Simulation summary

1. orthorhombic Cu$_{3}$Al [Pmmn]: r²SCAN mass density 7.50 g/cm³, ΔE vs. competing phases -2 meV per atom, atomization energy per atom 4.02 eV per atom, density of states at the Fermi energy 0.32 per eV per atom
2. rhombohedral CaSnO$_{3}$ [R$\bar{3}$]: r²SCAN mass density 5.14 g/cm³, ΔE vs. competing phases 12 meV per atom, atomization energy per atom 5.23 eV per atom; vs observed: CaSnO3 (perovskite type, Pnma): density 5.572 g/cm³ (X-ray cell volume)
3. cubic CdPo [F$\bar{4}$3m]: r2SCAN+rVV10 mass density 7.08 g/cm³, ΔE vs. competing phases -179 meV per atom, atomization energy per atom 2.19 eV per atom; vs observed: density 7.2 g/cm³ (sphalerite)
4. rhombohedral YOF: r²SCAN mass density 5.23 g/cm³, ΔE vs. competing phases -28 meV per atom, atomization energy per atom 6.82 eV per atom; vs observed: density 5.23 g/cm³ (rhombohedral, powder, X-ray density, X-ray diffraction)
5. orthorhombic Sr$_{4}$Sb$_{2}$Se [Pbam]: r2SCAN+rVV10 mass density 4.28 g/cm³, ΔE vs. competing phases 93 meV per atom, atomization energy per atom 3.78 eV per atom
6. rhombohedral ZnAlAsSe [R3m]: r²SCAN mass density 4.49 g/cm³, atomization energy per atom 3.35 eV per atom
7. orthorhombic YIn$_{4}$GaN$_{6}$ [Pmc2$_{1}$]: r²SCAN mass density 6.41 g/cm³, ΔE vs. competing phases 66 meV per atom, atomization energy per atom 4.21 eV per atom
8. hexagonal Cu$_{3}$Ta$_{7}$O$_{19}$ [P6$_{3}$/m]: r2SCAN+U mass density 8.60 g/cm³, ΔE vs. competing phases 9 meV per atom
9. orthorhombic InSn$_{2}$Bi [Pmmn]: r2SCAN+rVV10 mass density 8.28 g/cm³, ΔE vs. competing phases 68 meV per atom, atomization energy per atom 2.98 eV per atom, density of states at the Fermi energy 0.45 per eV per atom
10. monoclinic IrV$_{3}$O$_{9}$ [C2/c]: r2SCAN+U mass density 4.07 g/cm³, ΔE vs. competing phases 17 meV per atom
11. tetragonal Fe$_{6}$Be$_{3}$Ga$_{2}$Si$_{5}$ [P4/mmm]: GGA-PBEsol mass density 6.37 g/cm³, ΔE vs. competing phases 136 meV per atom, density of states at the Fermi energy 0.30 per eV per atom
12. orthorhombic HfTiO$_{4}$ [Pbcn]: r²SCAN mass density 7.02 g/cm³, atomization energy per atom 7.27 eV per atom